Calculated properties

We ran transition-state theory with Eckart tunneling on ωB97M-V//ωB97X-D3(BJ) on the abstraction reaction Cu(iPr-amd) + NH2 -> Cu(CH3CH(CH2)NC(CH3)NCH(CH3)CH3) + NH3 (gas phase) (iPr-amd: N,N'-diisopropylacetamidinate) (remark: not checked against measurements; overstated, as the saddle lies below the reactants; the pair may be trapped as a complex) and found that its log10 k at 100 °C (high-pressure limit, k in cm³ molecule⁻¹ s⁻¹) is -9.3, its log10 k at 200 °C (high-pressure limit, k in cm³ molecule⁻¹ s⁻¹) is -9.5, its log10 k at 300 °C (high-pressure limit, k in cm³ molecule⁻¹ s⁻¹) is -10.0 and its log10 k at 400 °C (high-pressure limit, k in cm³ molecule⁻¹ s⁻¹) is -10.4.
We ran HSE06 on r²SCAN+rVV10 geometries on TiO2:S (rutile, 1 S_O in 16 f.u.) (stress-free, space group Fmm2) (remark: not checked against measurements; the rutile cell can't hold a distortion that may lower it) and found that its theoretical bandgap energy is 2.46 eV.
We ran r2SCAN on the O vacancy (VO) in bixbyite scandium oxide (net magnetization 1 μB (q = +1), 0 μB (q = 0)) (remark: such energies were too low in their lab check) and found that its vertical transition energy for radiative electron capture, initial charge state +1 is 0.21 eV, its vertical photoionization energy for electron emission from charge state 0 is 1.76 eV, its vertical luminescence energy for valence-band hole capture, initial defect charge 0 is 2.68 eV and its vertical photoionization energy for hole emission from charge state +1 is 4.23 eV.
We ran r²SCAN molecular dynamics on the recoil ejection of Cl from the surface of amorphous HfO2 with 6.7 OH per nm², then with OH replaced by Cl at 5.0 per nm² (PKA: Cl with 3 Cl–Hf bonds to the surface, depth from topmost atom: 2.01 Å, direction: outward normal, cell: 1.19 nm², temperature: 0 K) (remark: not checked against measurements; the fragment may still share charge with the slab where its flight was stopped; a learned potential made the glass) and found that its minimum recoil kinetic energy needed to escape the surface is 7.42 eV and its ratio of the threshold recoil energy Tth to the fixed-atom removal energy E_rem is 1.32.
When Na substituting for Mg (NaMg) in magnesium oxide (MgO) (charge 0, spin 1/2, about Cs symmetry, nucleus: O with 5 Mg at 2.02 to 2.12 Å and 1 Na at 2.21 Å, 3.09 Å from the atom with the most spin, mean of 2 alike) is calculated with DD-PBE0 on HSE06 geometries (remark: HSE06, which gave the structure, may spread the hole too far; its structure isn't quite that of the measured centre), the ¹⁷O isotropic hyperfine coupling constant is -2.26 MHz, the ¹⁷O dipolar hyperfine coupling T (A∥ = a_iso + 2T) is -4.90 MHz, the electric quadrupole interaction constant eQV_zz/h of O-17 is 1.23 MHz and the site spin magnetisation (Voronoi-cell integration) is 0.028 electrons.
When the band of the bend of NH bonded to Hf and Si (one mode per cell) at the reacting site before the step N-Hf(NH2)(NEtMe)2* + NH3 → N-Hf(NH2)2(NEtMe)* + HNEtMe (earlier: Hf(NEtMe)4 binds at N-H and loses NEtMe as HNEtMe, then NH3 replaces the grafted group's NEtMe with NH2, releasing HNEtMe) on β-Si3N4(0001) with 6.0 NH2 and 6.0 NH per nm² (1.5 nm² cell) is calculated with PBEsol (remark: such values missed their lab check in r2SCAN+rVV10), the harmonic frequency ω is 939 cm⁻¹.
When an adsorbed Hf monomer at a type-B step (triangular microfacet) on Pd(111) is calculated with transition-state theory on r²SCAN+rVV10 with PBEsol's prefactor (remark: this method missed its lab check on barriers; the adatom is metastable, as it's lower once it enters or rearranges the surface; the slab's magnetism may be an artefact; the prefactor is assumed, and may be tenfold off; only a scale, as the barrier is under 3 kT), the per-path rate constant for interlayer exchange down the step at 250 °C is 2.2e+11 s⁻¹ and the per-path rate constant for interlayer exchange down the step at 400 °C is 3.7e+11 s⁻¹.
We ran r²SCAN+rVV10 on acetic acid adsorbed on fluorinated wurtzite ZnO(0001), with 5.6 bridging F per nm² (coverage 0.92 per nm², reacted: split into C2H3O2 (on Zn) and H (on F), 1 O-H bond opened) (remark: not checked against measurements; the slab has an unscreened polarization field; other products may be lower) and found that its adsorption energy of the reacted state relative to the gas-phase molecule (negative if exothermic) is -1.81 eV.
We ran HSE06 on P on O's site in MgZnO2 (Pmc21) (an ordered alloy, on the 2a site with 2 Mg + 2 Zn neighbours at a mean 1.98 Å) (remark: not checked against measurements) and found that its PL FWHM (300 K, hole capture, initial charge -1) is 0.55 eV.
We ran ωB97X-D3(BJ) on the proton-transfer transition state of the gas-phase ligand exchange RhCl3 + CH3C(O)OH → Rh(CH3C(O)O)Cl2 + HCl (on the S = 0 spin surface) and found that its incipient H–Cl bond distance is 1.42 Å and its MBO(H···Cl) for the bond being formed is 0.69.
When the band of the antisymmetric Si-O stretch of O bonded to two Si (mixed with the rock of CH3 bonded to N; one mode per cell) at the reacting site after the step O-SiMe3* + SiH(NMe2)3 → O-SiH(NMe2)2* + SiMe3(NMe2) (earlier: SiMe3(NMe2) binds at O-H and loses NMe2 as HNMe2) on OH-terminated α-cristobalite SiO2(101) with 4.9 single Si-OH groups per nm² (slab model with a cell area of 1.6 nm²) is calculated with PBEsol (remark: such values missed their lab check in r2SCAN+rVV10; the product may have lower forms), the harmonic frequency ω is 1085 cm⁻¹.
We ran r²SCAN with a full core hole on an O atom (neighbours Ga at 1.87 Å (which has 5 O), Zn at 1.93 Å (5 O), In at 2.09 Å (5 O)) in amorphous In-Ga-Zn oxide (In:Ga:Zn = 3:2:1) (defect-free, quenched sample 6, 1 eV broadening, energy scale calibrated to ZnO's measured peak) (remark: such values missed their lab check; a learned potential made the glass) and found that its O K-edge XANES onset energy at σ = 0.25 Mb is 531.90 eV, its center of gravity of the O K-edge absorption from 528 to 548 eV is 538.79 eV, its O K-edge XANES peak energy (peak 1 of 3) is 534.4 eV, its photon energy of O K-edge absorption peak 2 of 3 is 539.1 eV and its hν at O K-edge XAS peak 3 of 3 is 544.8 eV.
When MoF5* + SiCl3* → MoF4* + SiCl3F* over the Mo/Si-terminated (110) surface of the tetragonal polymorph of MoSi2 is calculated with harmonic transition-state theory on r²SCAN+rVV10//rev-vdW-DF2 (remark: the same calculation in rev-vdW-DF2 missed its lab check on barriers), the base-10 logarithm of the per-site forward rate constant in s⁻¹ at 200 °C and unit coverages is 6.5, the base-10 logarithm of the per-site forward rate constant in s⁻¹ at 300 °C and unit coverages is 7.7, the base-10 logarithm of the per-site forward rate constant in s⁻¹ at 400 °C and unit coverages is 8.6 and the log10 of the reverse reaction rate per site in s⁻¹ at unit coverages and 300 °C is -1.9.
We ran r2SCAN on an O atom (bonded to 2 Ga and 1 Zn; 3.62 Å from the defect) at an O vacancy (charge 0; the missing O was bonded to 3 Ga; nearest metals Ga at 1.6 Å, Ga at 1.6 Å, Ga at 2.9 Å, Zn at 3.7 Å and Ga at 3.7 Å) in amorphous GaZnO_x (Ga/Zn = 5/1) (remark: not checked against measurements; a learned potential made the glass; with the core hole its sign may differ) and found that its initial-state contribution to the O 1s binding energy shift from the average over O atoms in the defect-free film is -0.36 eV and its O 1s binding energy shift without final-state effects, relative to the same atom in the absence of the defect is -0.17 eV.
When the N–C complex (NO–CO) in alpha-alumina (charge 0, C1 symmetry, atom: the defect's C, with 1 N and 4 Al as neighbours) is calculated with r2SCAN, the highest local vibrational mode (LVM) frequency with only this atom allowed to move is 861 cm⁻¹, the Einstein wavenumber along the intermediate principal axis (all other atoms fixed) is 653 cm⁻¹ and the lowest vibrational wavenumber from the single-atom partial Hessian (all other atoms frozen) is 552 cm⁻¹.
When the vacancy–S complex (VN–SN) in aluminum nitride (AlN) (most stable configuration of each charge state) is calculated with r2SCAN (remark: not checked against measurements), the lowest principal value of the elastic dipole tensor for q = -1, EF = E_VBM (positive = expansive) is 12.5 eV, the median eigenvalue of Pij for q = -1 and EF = Ev (positive = lattice expansion) is 17.3 eV and the elastic dipole tensor, max. principal value (q = -1, EF at VBM, > 0 for expansion) is 27.3 eV.
We ran r²SCAN+rVV10//rev-vdW-DF2 on the reaction Ni(iPr-dad)2* → Ni(iPr-dad)* + iPr-dad* on Ni/Si-terminated NiSi(111) precovered with 1.3 N(CH3)2 per nm² (1.54 nm² cell, iPr-dad: 1,4-diisopropyl-1,4-diazabutadiene) (remark: the same calculation in rev-vdW-DF2 missed its lab check on clean surfaces' barriers; the barrier may be too high, as the path starts above the reactants' lowest state; any barrier to entering the layer is left out; DFT didn't follow the whole path) and found that its transition-state energy relative to the gas-phase reactant is -1.36 eV.
When the transition state of the gas-phase abstraction Mo((CH3)3CN)2Cl2 + OH → Mo(CH3C(CH2)(CH3)N)((CH3)3CN)Cl2 + H2O (doublet pathway) is calculated with ωB97X-D3(BJ), the C···H separation in the bond undergoing cleavage is 1.23 Å, the C-H Mayer bond order (breaking bond) is 0.67, the incipient O–H bond distance is 1.30 Å and the MBO(O···H) for the bond being formed is 0.41.
When NiAl (Pm-3m) (in shear on (110) along [1-10], other stresses relaxed) is calculated with RPBE, the τ_true at shear strain γ = 21% is 5.44 GPa, the τ_true at shear strain γ = 24.5% is 6.35 GPa, the τ_true at shear strain γ = 28% is 7.24 GPa, the τ_true at shear strain γ = 31.5% is 8.35 GPa, the τ_true at shear strain γ = 35% is 9.79 GPa and the τ_true at shear strain γ = 38.5% is 11.5 GPa.
When gaseous MnCp(CO)(NCMe) (name: (acetonitrile)(carbonyl)(cyclopentadienyl)manganese) is calculated with ωB97X-D3(BJ) (remark: a ground state's spin is unsure), the Hirshfeld charge q(Mn) is 0.09 e, the Cp ligand charge (Hirshfeld) is -0.10 e, the sum of Hirshfeld atomic charges over the CO ligand is -0.18 e, the Hirshfeld partial charge on the CH₃CN ligand is 0.20 e, the Hirshfeld spin density on Mn is 2.00 and the Hirshfeld spin population on the Cp ligand is 0.07.
We ran PBEsol on Co occupying Sc sites at the coincidence-lattice interface of Al3Sc(111) against Ti-terminated TiN(111) (interfacial solute density of one atom per 0.87 nm², 1:4 surface cells in coincidence at 0°, TiN side strained by -3.4% and -3.4%) (remark: not checked against measurements; an idealized interface, with no sites tried inside the TiN) and found that its energy of the solute at its most stable segregation site minus that on a substitutional site in bulk Al3Sc is -0.98 eV.
We ran optB88-vdW//rev-vdW-DF2 on the reaction HF* + O* → OH* + F* on Al/Cu-terminated η2-CuAl(001) (axes b < c < a) (remark: not checked against measurements) and found that its reaction energy with each species adsorbed separately is -1.69 eV.
We ran r2SCAN on cleavage through a sheet of P on Cu sites in the (100) plane of Cu (Fm-3m) (3.92 P per nm² or 1 per 4 primitive cells of the plane, neutral cell, cut between atomic planes 1.79 Å apart) and found that its rigid-body separation energy E_sep at a crack opening of 2.2 Å is 2.697 J m⁻² and its unrelaxed cleavage energy at full separation is 2.991 J m⁻².
When the recoil ejection of MoCl from the surface of surface obtained by adding 1.2 Cl atoms per nm² to bare Mo(110) (9.083 eV outward recoil normal to the surface applied to all of MoCl including shared ligands, one trajectory, 10 Mo-Mo and 2 Cl-Mo bonds to the surface, Mo 1.92 Å below the highest atom, A = 0.84 nm², T = 0 K) is calculated with r²SCAN molecular dynamics, the increase in potential energy at t = 155.69 fs is 7.43 eV, the increase in potential energy at t = 204.81 fs is 7.74 eV and the increase in potential energy at t = 276.26 fs is 8.16 eV.
We ran ωB97M-V/SMD//B3LYP-D4 on the first transition state in the aqueous cleavage of the Si-Si bond of SiH2-Si on an edge of a ten-atom cage cut from silicon and capped with H, as on a (100) face (a cluster model of silicon) by water (helped by NH3) (3 further explicit waters, etchant at 1 mol/L, direct path with no adduct; at this point: Si-O forms, Si-Si breaks and H transfer) and found that its Wiberg bond index of the Si–Si bond to the leaving group is 0.75, its IAO net charge q(Si) of the central atom is 0.51 e, its IAO charge q(Si) of the leaving atom is -0.10 e and its forming-bond Si–O Wiberg index is 0.33.
We ran HSE06 on the Ga–Ca complex (Ga_i–Ca_Ga) in gallium nitride (GaN) (most stable configuration of each charge state) (remark: not checked against measurements) and found that its lowest principal value of the elastic dipole tensor for q = +2, EF = E_VBM (positive = expansive) is 24.6 eV, its median eigenvalue of Pij for q = +2 and EF = Ev (positive = lattice expansion) is 26.3 eV and its elastic dipole tensor, max. principal value (q = +2, EF at VBM, > 0 for expansion) is 28.3 eV.
We ran B3LYP-D4/C-PCM on the third transition state in the aqueous cleavage of the B-N bond of B(NH2)2-NHB(NH2)2 (a cluster model of boron nitride) by HF2⁻ (3 further explicit waters, etchant at 1 mol/L, associative path; at this point: H transfer) and found that its B(central)–N(leaving) bond length is 1.600 Å and its magnitude of the imaginary wavenumber is 716 cm⁻¹.
We ran r2SCAN on an In atom (with a share of the trapped electrons; neighbours O at 2.07, 2.14, 2.15 and 2.61 Å; nearest metal Ga at 2.65 Å; 1.69 Å from the defect) at an O vacancy with one H 3.2 Å away (charge -1; as H on metal; the missing O was bonded to 1 In and 2 Ga; the metals nearest to the vacant site are In at 1.7 Å, Ga at 1.7 Å, Ga at 2.2 Å, Ga at 2.6 Å and Ga at 3.5 Å) in amorphous In-Ga oxide (In:Ga = 1:1) (remark: not checked against measurements; a learned potential made the glass; metals trap two of the electrons, and in HSE06 such forms are almost never as stable as charge +1; includes a lasting rearrangement of the glass; without the cell's charged background, about 0.2 eV higher per unit of positive charge; with the core hole its sign may differ) and found that its initial-state contribution to the In 1s binding energy shift from the average over In atoms in the defect-free film is 0.14 eV and its In 1s binding energy shift without final-state effects, relative to the same atom in the absence of the defect is 0.11 eV.
When zinc blende Al0.67Sc0.33N with Ca on 2.08% of the cation sites and Ti on 2.08% of the cation sites (stress-free, one quasi-random Al30Sc16TiCaN48 cell) is calculated with LDA (remark: the same calculation in HSE06 missed its lab check), the theoretical bandgap energy (counting any defect levels) is 2.26 eV.
We ran harmonic transition-state theory on RPBE//rev-vdW-DF2 on the reaction N2H4* → 2 NH2* on Ir(111) precovered with 7.8 F per nm² (1.03 nm² cell) (remark: any barrier to entering the layer is left out) and found that its decadic logarithm of the reactive sticking coefficient at 300 °C in the absence of blocking by the layer is 0.0.
We ran RPBE//rev-vdW-DF2 on the elementary step CCHCH2CHC* + * → CCHCHCHC* + H* on Pt(111) (remark: not checked against measurements) and found that its reaction energy with each species adsorbed separately is 0.00 eV.
When O on P's site in GaAl3P4 (P-43m) (an ordered alloy, in the growth that favours it most, with chemical potentials relative to the elements of -5.22 eV for O and -1.05 eV for P) is calculated with r²SCAN with HSE06 band edges (remark: not checked against measurements), the defect formation energy at the valence band maximum (q = +1) is 1.16 eV and the defect formation energy at the valence band maximum (q = -1) is 4.59 eV.